Calculations on CaMgLa4Se3S3 (P2/m) with PET-OMat-S (machine-learned potential) yield a ΔEf of -1.89 eV per atom.

With r²SCAN, we obtain for a (0 0 1) slab of Pd5V4 (I4/mmm) (thickness t = 5.5 Å) an average distance from each atom to its closest neighbor of 2.558 Å, a distance between the top and bottom atomic planes of the slab of 3.909 Å and a min. internuclear distance of 2.428 Å.

With LDA, we obtain for a (100) thin film of ZnRuBaP (roughly 8 angstroms thick, using the ordered phase's crystallographic axes, outermost ruthenium atoms replaced by osmium) a work function φ of 3.15 eV.

With SOGGA, we obtain for a titanium substitutional on aluminum in B2 rhodium aluminide (Pm-3m) (1/16 substitution) a DOS near EF (about ±0.4 eV) of 0.393 states/eV per atom.

Calculations on a 2D slab of 1T-niobium ditelluride (2L) with HSE06+D3(BJ) yield a calculated electronic band gap of 0.00 eV. Experiment gives bulk NbTe2 (C2/m) a band gap of 0 eV (a metal, no gap).

With PBEsol+DMFT, we obtain for a (11-20) slab of MnTlSbI6 (P312) (thickness t = 3.8 Å) a largest persistent d-electron local moment in the paramagnet of 4.866 μB and a largest instantaneous d-shell magnetic moment of 4.880 μB.

Calculations on Sn2ZrS2Se4 (C2/m) with HSE06+D3 yield a mean atomic volume of 25.6 Å³/atom.

Calculations on Hf substituting for Nb (site 2 of 2) in BiNbO4 (P-1) (1 in 4) with HSE06 (remark: doubtful: it includes the strain energy of another functional's geometry) yield an energy of substitution of 0.24 eV.

With PBEsol, we obtain for a (1 0 1) slab of D1a Ni4W (thickness t = 6.0 Å) a work function φ of 4.91 eV.

Calculations on Zr substituting for Hf in HfTiCu (P4/mmm) (1 in 8) with PBEsol yield a DOS near EF (about ±0.4 eV) of 0.732 states/eV per atom.

Calculations on a (0 0 1) slab of HoNa3Cl6 (P2_1/c) (thickness t = 10.1 Å) with PBEsol yield an average distance from each atom to its closest neighbor of 2.641 Å, a distance between the top and bottom atomic planes of the slab of 9.907 Å and a min. internuclear distance of 2.536 Å.

Calculations on a (1 0 0) slab of CrCoAs2 (Pmn2_1) (thickness t = 3.5 Å) with HSEsol (remark: doubtful: it includes the strain energy of another functional's geometry) yield a γ_surf of 1.03 J/m2.

Calculations on Fe13Si3 (Pm-3m) with PBEsol+DMFT yield a largest persistent d-electron local moment in the paramagnet of 2.203 μB and a largest instantaneous d-shell magnetic moment of 2.522 μB.

With PBEsol, we obtain for As substituting for O (next to 1 Bi and 2 Mg) in MgBi2O4 (C2/m) (1 in 16) a total magnetization of the cell of 1 μB and a highest spin magnetic moment among all atomic sites of 0.389 μB.

Calculations on NbTaN (P-3m1) with HSE06 yield a DOS near EF (about ±0.2 eV) of 0.349 states/eV per atom.

Calculations on the neutral oxygen vacancy (site 9 of 10) in Nb3TaO10 (P1) (28-atom supercell, elemental reference states) with r²SCAN yield an E_form of 5.81 eV.

Calculations on the neutral arsenic vacancy (site 2 of 2) in Ga6P2As3Sb (Pmm2) (calculated in a cell of 24 atoms) with r²SCAN yield an average outward displacement of the defect's nearest neighbors of -0.244 Å and a maximum host-atom displacement of 0.962 Å.

Calculations on a bismuth substitutional on tungsten (5-fold site) in W2La2O9 (P-1) (1/4 substitution) with TASK yield a calculated energy gap between occupied and unoccupied states of 1.054 eV.

With PET-MAD-S 1.6 (machine-learned potential), we obtain for ZrMgK2Se2S2 (P2/m) a ΔEf of -1.66 eV per atom.

Calculations on a (0 0 1) slab of CuAg5Au6 (Immm) (thickness t = 18.2 Å) with HSE12s (remark: doubtful: it includes the strain energy of another functional's geometry) yield a γ_surf of 0.87 J/m2.

Calculations on tungsten with HSE06 yield a DOS near EF (about ±0.4 eV) of 0.319 states/eV per atom.

Calculations on a neutral calcium antisite on the palladium site in Pd2Ca3 (R-3) (in the palladium-rich limit, using a cell of 30 atoms) with r²SCAN+D3(BJ) (remark: doubtful: it includes the strain energy of another functional's geometry) yield an E_form of 3.71 eV.

Calculations on Pb6Sn4S6TeSe3 (Cm) with r²SCAN (remark: doubtful: it includes the strain energy of another functional's geometry) yield a ΔEf of -0.53 eV per atom.

Calculations on CrRbI3 (C2/m) with PBEsol+DMFT yield a largest persistent d-electron local moment in the paramagnet of 4.069 μB and a largest instantaneous d-shell magnetic moment of 4.134 μB.

Calculations on an antimony substitutional on zirconium (site 2 of 2) in Zr3Mg2O8 (C2/m) (1/6 substitution) with HSE06 (remark: doubtful: a missing or small moment may come from starting with too little spin, or none) yield a calculated largest energy gap near the Fermi level of 3.188 eV, a calculated energy gap between occupied and unoccupied states of 0.000 eV, a total magnetization of the cell of 0.000 μB and a highest spin magnetic moment among all atomic sites of 0.000 μB.

Calculations on the neutral oxygen vacancy (2-fold site) in a sheet of hafnium molybdate (33-atom supercell, elemental reference states) with SCAN (remark: doubtful: it includes the strain energy of another functional's geometry) yield an E_form of 5.49 eV.

Calculations on ZnBeSe2 (Pmn2_1) with HSE06 yield a mean atomic volume of 19.9 Å³/atom.

Calculations on V substituting for Ag in delafossite AgAlO2 (R-3m) (1 in 7) with DSH yield a calculated energy gap between occupied and unoccupied states of 1.211 eV, a total magnetization of the cell of 4 μB and a highest spin magnetic moment among all atomic sites of 2.885 μB.

With r²SCAN, we obtain for Fe substituting for Ta in rock-salt TaC (Fm-3m) (1 in 16) (remark: doubtful) an energy of substitution of 3.13 eV.

Calculations on a (0 0 1) slab of Ni6CoHf2 (C2/m) (thickness t = 17.8 Å) with PBEsol yield a calculated electronic band gap of 0.00 eV.

Calculations on the neutral fluorine vacancy (site 3 of 3) in AgFeKF6 (C2) (calculated in a cell of 27 atoms) with B3LYP yield a highest spin magnetic moment among all atomic sites of 4.156 μB.

With PET-OMat-S+D3(BJ) (machine-learned potential), we obtain for an arsenic substitutional on sulfur (site 2 of 4) in TiHfS2Se2 (P3m1) (1/12 substitution) an energy of substitution of 2.63 eV.